ZrMgTe₃ [P2₁/m] | r2SCAN+rVV10 | cell volume per atom: 29.3 Å³/atom
Pt₂RhCr [P4/mmm] | r2SCAN | cell volume per atom: 14.3 Å³/atom